formula & symmetry & case & method & remark & result \\
\hline
reaction Mo(NH2)(Cp)* → Mo(NH2)* + (Cp)* on Mo/N-terminated β-Mo2N(001) & - & - & harmonic transition-state theory on RPBE//rev-vdW-DF2 & DFT didn't follow the whole path & lg(k$_{fwd}$/s⁻¹) at 200 °C -4.6; lg(k$_{fwd}$/s⁻¹) at 300 °C -1.5; lg(k$_{fwd}$/s⁻¹) at 400 °C 0.7; log10(k$_{rev}$/s⁻¹) at 300 °C, per site at unit coverages 9.6 \\
single In-for-Si substitution in the terminating Si plane of IrSi(011) & - & axes b < a < c & rev-vdW-DF2 & this method missed its lab check on pure metals; reference state: a whole plane shifted sideways, so it may depend on the slab's size & segregation energy ΔE$_{seg}$ referenced to a like site 4.5 Å beneath the surface (negative values favour this site) -1.40 eV \\
clean RuAl(110) & - & C atom (bonded to 2 H and 2 C; C-C 1.50 to 1.52 Å) of intact adsorbed Ru(EtCp)2, coverage 1.00 per nm² & RPBE ΔSCF on r²SCAN+rVV10 geometries & not checked against measurements; partly dissociated, with a bond stretched by over 18%; at best metastable, as a reacted form is lower & core-level C 1s binding-energy shift (relative to C bonded to 2 H and 2 C in gaseous Ru(EtCp)2, after adding the adsorbate-free surface's work function) -0.66 eV \\
cubic Ir & No. 225 & substitutional beryllium impurity (Be$_{Ir}$) & r2SCAN & - & point-defect relaxation volume from a 216-site supercell calculation -3.9 Å³; distance from the point-defect atom to the closest iridium atom 2.69 Å; Bader charge on the Be point-defect atom 1.63 e \\
antipolar Pbca ZrO$_{2}$ co-doped with 3.12% Ga and 3.12% Sc on the cation sublattice and charge-compensated by 1.56% vacancies on the O sublattice & - & stress-free, one quasi-random Zr30GaScO63 cell & r²SCAN+rVV10 & - & volume per cation site 33.53 Å³ \\
Lu + Os system (two neutral atoms in free space) & - & lowest electronic state found, spin-unrestricted & scalar-relativistic Hartree-Fock & unlike r2SCAN's & number of spin-up minus spin-down electrons with the atoms 0.45 Å apart 3; number of spin-up minus spin-down electrons with the atoms 0.5 Å apart 3; number of spin-up minus spin-down electrons with the atoms 2 Å apart 3 \\
InGaZnO$_{4}$ in the amorphous phase & - & Zn atom (bonded to 4 O; to 5 O without the defect; 2.58 Å from the defect) at an O vacancy (charge 0; the missing O was bonded to 1 In and 3 Zn; nearest metals In at 1.6 Å, Zn at 1.8 Å, Zn at 2.2 Å, Zn at 2.6 Å and In at 3.2 Å) & r2SCAN & such values missed their lab check; a learned potential made the glass & C_Q(⁶⁷Zn) -25.8 MHz; electric-field-gradient (EFG) asymmetry η 0.36 \\
Se-substitutional B in freestanding ML 1T-PtSe$_{2}$ & - & - & HSE06 & such sites, shapes and spins missed their lab check & total spin moment, charge state +1 2 Bohr magnetons; d$_{NN}$(B–Pt), q = +1 2.08 Å; Bader charge of the B atom in charge state +1 0.73 e; total spin moment, charge state 0 1 Bohr magnetons; d$_{NN}$(B–Pt), q = 0 2.03 Å; Bader charge of the B atom in charge state 0 0.69 e \\
gas-phase dissociative electron attachment e⁻ + AlCpH2 → AlCpH + H⁻ & - & - & B2GP-PLYP-D3(BJ)//ωB97X-D3(BJ) & not checked against measurements & thermochemical reaction threshold ΔE(0 K) 2.76 eV \\
gaseous Ti(OMe)4(OH2) & - & name: aquatetramethoxotitanium & PBE0-D3(BJ)//ωB97X-D3(BJ) & not checked against measurements & vertical IP 9.00 eV; adiabatic ionisation potential (AIP) 8.20 eV; adiabatic electron affinity for forming the anion as weakly bound fragments 0.58 eV; vertical photodetachment energy of the anion (loosely associated fragments) 1.57 eV \\
clean NiSi(010) surface (indexed in Pnma with b as the shortest axis) & - & surface Si atom (bonded to 4 Ni and Si, and to I of the adsorbate; level with the adsorbate-free surface's top heavy atom; one of 2 alike) beside intact adsorbed SiH2I2, coverage 0.89 per nm² & r²SCAN on r²SCAN+rVV10 geometries & the thin slab distorts; the surface is metastable, as it has a lower form; partly dissociated, with a bond stretched by over 18%; at best metastable, as a reacted form is lower & Bader atomic charge q(Si) in the electronic ground state 0.45 e; final-state Bader charge of Si, including the core-hole charge -0.34 e \\
α-cristobalite SiO2(101) with 4.9 single silanols per nm² & - & C atom (in C2H6AlO3; bonded to 3 H and Al) of the adsorbed product of the step O-AlMe2* + O3 → O-AlMe(CH2-OOOH)* (earlier: AlMe3 monomer binds at O-H and loses Me as CH4), coverage 0.61 per nm² & HSE06 ΔSCF on r²SCAN+rVV10 geometries & its lab check passed, but had no case like this; the product may have lower forms & binding energy E$_{b}$ of the carbon 1s level with respect to the vacuum level of the surface without adsorbates (calibrated to one measured line) 289.41 eV \\
gas-phase dissociative electron attachment e⁻ + In(allyl)2 → In(allyl) + allyl⁻ & - & - & r²SCAN-D4//ωB97X-D3(BJ) & not checked against measurements; a structure keeps a stray imaginary mode & thermochemical reaction threshold ΔE(0 K) -0.13 eV \\
alpha-Al2O3 & R-3c & Cl on O's site next to a vacancy of Al, charge -2, atom: Cl with 3 Al at 2.17 to 2.31 Å and 7 O at 2.69 to 2.78 Å, part of the defect & r²SCAN ΔSCF & such values missed their lab check, which had only other elements & ΔE$_{B}$(Cl 2p) relative to Cl_O (q = +1) -2.52 eV; Cl 2p initial-state CLS vs. Cl_O (q = +1) -2.47 eV; final-state contribution to the Cl 2p core-level shift relative to Cl on the O site in charge state +1 -0.05 eV \\
beta-Ga2O3 & C2/m & Mg on Ga's site next to a vacancy of O, in its lowest form at each charge & r2SCAN & its two charges lie on unlike sites or axes; not checked against measurements & (−1/+1) level relative to the valence band maximum 2.06 eV; d(E$_{T}$ − E$_{V}$)/dp, +1/-1 level -22 meV/GPa; pressure derivative of the (+1/-1) level depth below the conduction-band minimum 67 meV/GPa \\
amorphous In-Ga-Zn-O (In:Ga:Zn = 4:1:1) & - & O atom (bonded to 3 In and 1 Zn at 1.97 to 2.16 Å), defect-free, quenched sample 3 & r²SCAN with semicore states & such values missed their lab check; a learned potential made the glass & C_Q(¹⁷O) 2.05 MHz \\
clean TiN(100) & - & reaction RuO4 → RuO4* (between the inhibitors) at a full inhibitor layer of benzotriazole (bound by benzotriazole → C6H4N3* + ½ H2; 5.0 per nm²), less one molecule per cell,, 1.78 nm² cell & r²SCAN+rVV10 & not checked against measurements; the top may be a constrained point on the way into the layer & TS energy relative to separated reactants 0.15 eV \\
oxygen vacancy in 3:1:2 amorphous In-Ga-Zn oxide (In:Ga:Zn cation ratio) & - & 168-atom sample no. 7 & DD-PBE0 + transition-state theory with r²SCAN prefactors & a learned potential made the glass; not checked against measurements & activation energy for defect diffusion (charge +2, 100–400 °C) 1.66 eV; log10 of the pre-exponential factor of the diffusion coefficient in cm²/s, q = +2, from 100 to 400 °C -1.3 \\
the gas-phase dissociative electron attachment e⁻ + MoO2I2 → MoOI2 + O⁻ & - & - & PBE0-D3(BJ)//ωB97X-D3(BJ) & not checked against measurements & thermochemical reaction threshold ΔE(0 K) 4.43 eV \\
Ru(MeCp)2 adsorbed on Ru(0001) & - & - & rev-vdW-DF2 & this method missed its lab check & E$_{ads}$ (negative if bound) -1.30 eV; formation energy with Ru(s), CH$_{4}$(g) and H$_{2}$(g) as reference states 11.58 eV \\
Pt(111) (clean surface) & - & reaction HfCp2Me2 → Hf(C5H5)2Me* + Me* (HfCp2Me2 = bis(cyclopentadienyl)dimethylhafnium), 1.07 nm² cell, gas at 10 Pa & transition-state theory on r²SCAN+rVV10 & this method missed its lab check on sticking probabilities; a lower path may exist; a lower, reacted state exists; its electronic state is in doubt; with estimated vibrations & log10 of the site-normalized net reaction rate in s⁻¹ at 150 °C, with competing channels neglected 4.1; log10 of the site-normalized net reaction rate in s⁻¹ at 250 °C, with competing channels neglected 4.1; log10 of the site-normalized net reaction rate in s⁻¹ at 350 °C, with competing channels neglected 4.1; log10 of the site-normalized net reaction rate in s⁻¹ at 450 °C, with competing channels neglected 4.0 \\
amorphous Si$_{3}$N$_{4}$, surface groups: 4.3 NH$_{2}$/nm² + 4.3 NH/nm² & - & reaction [C5HF6O2]* + MoO2Cl2 → Cl* + [C5HF6O2]MoO2Cl at a full inhibitor layer of hexafluoroacetylacetone (enol) (bound by Hhfac + NH2* → C5HO2F6* + NH3; 1.7 per nm²), 1.16 nm² cell, gas at 10 Pa & transition-state theory on HSE06-D3(BJ)//r²SCAN+rVV10 & not checked against measurements; its edge-sharing tetrahedra may be unusually reactive; one patch of a glass that a learned potential made; the slab has a lower form; with estimated vibrations & log k (base 10, k in s⁻¹) for the surface reaction from the adsorbed state at 400 °C -2.1 \\
SiF$_{3}$I* dissociation into SiF$_{3}$* and I* on the Si-terminated C49-TiSi$_{2}$(021) surface (a < c < b) & - & - & harmonic transition-state theory on r²SCAN+rVV10//rev-vdW-DF2 & the same calculation in rev-vdW-DF2 missed its lab check on barriers & lg(k$_{fwd}$/s⁻¹) at 200 °C 9.0; lg(k$_{fwd}$/s⁻¹) at 300 °C 9.6; lg(k$_{fwd}$/s⁻¹) at 400 °C 10.0; log10(k$_{rev}$/s⁻¹) at 300 °C, per site at unit coverages -3.9; log10 of the fraction of gas-phase collisions with the surface that lead to reaction at 300 °C -4.1 \\
neutral loss of OH on electron ionization of gaseous TiF(OH)$_{2}$ (products: TiF(OH)⁺ + OH + 2 e⁻) & - & - & ωB97M-V//ωB97X-D3(BJ) & not checked against measurements & thermochemical reaction threshold ΔE(0 K) 12.36 eV \\
thermal ALD of Mo on Mo(110) using MoO$_{2}$F$_{2}$ and CO & - & doses: 10 Pa for 2 s then 100 Pa for 10 s, with 5 s purges & a mean-field microkinetic model on r²SCAN+rVV10//rev-vdW-DF2 (worse than guessing on published processes) & this model missed its lab check; saturation is unsure, as dense layers rebuild the surface; no growth of Mo, with solid MoO2 favoured; that may be false, as this functional puts deposition too far uphill; not yet steady & net Mo GPC at 100 °C 0.012 atoms/nm² \\
Si(100)-(2×1) with two H atoms per dimer, one at each end & - & P atom (in Cl2P; bonded to 2 Cl, and to Si of the surface) of reacted PCl3 (split into Cl2P (on Si) and Cl (on Si)), coverage 0.85 per nm² & HSE06 ΔSCF on r²SCAN+rVV10 geometries & not checked against measurements; other products may be lower; less sure, as electrons probably drifted into a level that the hole pulls down & XPS chemical shift of P 2p3/2 vs. P bonded to 3 Cl in PCl$_{3}$(g) -3.68 eV \\
monoclinic HfO$_{2}$(001) surface, aminated to give 3.8 bridging NH$_{2}$ and 3.8 bridging OH per nm², onto which 3.8 HCl per nm² have been adsorbed & - & removal of one surface atom as H2O(g), 1.05 nm² cell & RPBE//r²SCAN+rVV10 & not checked against measurements; a rebuilt layer, which a real surface needn't reach; an upper bound; the starting surface has a lower form & E$_{removal}$ (easiest site found, any ligands from the surface) 1.43 eV \\
orthorhombic Sc1 Si1 & No. 63 & substitutional Si on the Sc sublattice paired with a single Sc vacancy & r2SCAN & this method missed its lab check on diffusion in compounds; its lowest form is 2 × Sc vacancy plus Si interstitial; a lower path may exist & migration energy along b, referenced to the lowest-energy metastable state on the migration path 1.99 eV; E$_{TS}$ for migration along [010], with the unreconstructed defect as the energy zero 2.04 eV; activation energy for migration along [001] 1.78 eV; activation energy for diffusion along c (formation + migration), stoichiometric crystal at 300 °C 6.60 eV; migration energy along c, referenced to the lowest-energy metastable state on the migration path 1.66 eV; transition-state energy for migration along the c axis, referenced to the unreconstructed defect 1.72 eV \\
the reaction SiH* → H* + Si* on Ru/Si-terminated CsCl-type RuSi(110) & - & - & rev-vdW-DF2 & this method missed its lab check & reaction barrier measured from the adsorbed reactant 0.42 eV \\
gas-phase F-loss channel [WF$_{5}$(NH$_{2}$)]⁺ → [WF$_{4}$(NH$_{2}$)]⁺ + F & - & - & ωB97M-V//ωB97X-D3(BJ) & not checked against measurements & 0 K dissociation energy 2.58 eV \\
clean NiAl(110) & - & O atom (bonded to 2 O) of intact adsorbed O3, coverage 1.08 per nm² & r²SCAN on r²SCAN+rVV10 geometries & at best metastable, as a reacted form is lower & Bader atomic charge q(O) in the electronic ground state -0.06 e; final-state Bader charge of O, including the core-hole charge -0.09 e; gain in QTAIM electron population of the adsorbate due to the core hole (exaggerates the charge transfer) 0.96 \\
amorphous In-Ga-Zn oxide (In:Ga:Zn = 2:1:1) & - & O atom (neighbours Ga at 1.87 Å (which has 4 O), Zn at 1.96 Å (4 O), In at 2.20 Å (5 O); H at 2.24 Å; 2.24 Å from the defect) at an O vacancy holding two H (charge +1; as two H on metals; the missing O was bonded to 1 In, 1 Ga and 1 Zn; nearest metals Zn at 1.7 Å, Ga at 2.0 Å, In at 2.3 Å, Ga at 2.8 Å and Zn at 3.6 Å) & LAK on r²SCAN geometries & a learned potential made the glass; the structure isn't a minimum in HSE06; this form is never the stable one in HSE06 & s-channel spin population in the atom's projector augmented-wave sphere 0.003 electrons; p-orbital spin population in the atom's PAW sphere 0.095 electrons \\